loss of one H atom from adsorbed SiH2 to the Mo(321) surface, leaving SiH* and H* / harmonic transition-state theory on rev-vdW-DF2 (remark: this method missed its lab check on barriers; the saddle is mainly another motion than the bond's breaking) / log10 of the forward rate constant in s⁻¹ (200 °C): 11.2 / log10 of the forward rate constant in s⁻¹ (300 °C): 11.5 / log10 of the forward rate constant in s⁻¹ (400 °C): 11.7 / log10 of the backward rate constant in s⁻¹ (300 °C, per site at unit coverages): 6.8
RuCl2(CO)2* dissociation into RuCl2(CO)* and CO* on O-precovered Ru(0001) (9.8 O/nm²), surface cell area 1.02 nm² / harmonic transition-state theory on r2SCAN+rVV10//rev-vdW-DF2 (remark: the same calculation in rev-vdW-DF2 missed its lab check on clean surfaces' barriers; the barrier may be too high, as the path starts above the reactants' lowest state) / log10 of the forward rate constant in s⁻¹ (200 °C): 1.9 / log10 of the forward rate constant in s⁻¹ (300 °C): 3.8 / log10 of the forward rate constant in s⁻¹ (400 °C): 5.2
Hf(HI)(NH)(ads) → Hf(NH)(ads) + HI(ads) on mixed-terminated (Hf/N) HfN(100) / harmonic transition-state theory on rev-vdW-DF2 (remark: this method missed its lab check on barriers; the program warned about an electronic state; freeing the products takes more than this barrier; a reactant or product has no intact minimum; further bonds break past the saddle) / log10 of the forward rate constant in s⁻¹ (200 °C): 8.5 / log10 of the forward rate constant in s⁻¹ (300 °C): 9.2 / log10 of the forward rate constant in s⁻¹ (400 °C): 9.7
loss of one N atom from adsorbed CCN to the Ir(211) surface, leaving C2* and N* / harmonic transition-state theory on r2SCAN+rVV10//rev-vdW-DF2 (remark: the same calculation in rev-vdW-DF2 missed its lab check on barriers) / log10 of the forward rate constant in s⁻¹ (200 °C): -3.0 / log10 of the forward rate constant in s⁻¹ (300 °C): -0.3 / log10 of the forward rate constant in s⁻¹ (400 °C): 1.6 / log10 of the backward rate constant in s⁻¹ (300 °C, per site at unit coverages): -8.6
the reaction Mo((CH3)3CN)(N(CH3)2)* → Mo((CH3)3CN)* + N(CH3)2* on Si-terminated tetragonal MoSi2(112) / harmonic transition-state theory on rev-vdW-DF2 (remark: this method missed its lab check on barriers; only an estimate, as no saddle converged) / log10 of the forward rate constant in s⁻¹ (200 °C): 4.5 / log10 of the forward rate constant in s⁻¹ (300 °C): 5.9 / log10 of the forward rate constant in s⁻¹ (400 °C): 7.0 / log10 of the backward rate constant in s⁻¹ (300 °C, per site at unit coverages): 5.7
reaction Rh(EtCp)(chd)* → Rh(cyclo[CH2CHCHCHCHCH])(EtCp)* + H* on Rh(111), chd: 1,3-cyclohexadiene / harmonic transition-state theory on rev-vdW-DF2 (remark: this method missed its lab check on barriers) / log10 of the forward rate constant in s⁻¹ (200 °C): 6.1 / log10 of the forward rate constant in s⁻¹ (300 °C): 7.3 / log10 of the forward rate constant in s⁻¹ (400 °C): 8.2 / log10 of the backward rate constant in s⁻¹ (300 °C, per site at unit coverages): -13.0 / log10 of the reaction probability per collision from the gas (300 °C): 0.0
reaction Ti(HI)N* → TiN* + HI* on N/Ti-terminated TiN(100) / harmonic transition-state theory on optB88-vdW//rev-vdW-DF2 (remark: the same calculation in rev-vdW-DF2 missed its lab check on barriers) / log10 of the forward rate constant in s⁻¹ (200 °C): 8.9 / log10 of the forward rate constant in s⁻¹ (300 °C): 9.6 / log10 of the forward rate constant in s⁻¹ (400 °C): 10.1 / log10 of the backward rate constant in s⁻¹ (300 °C, per site at unit coverages): 12.9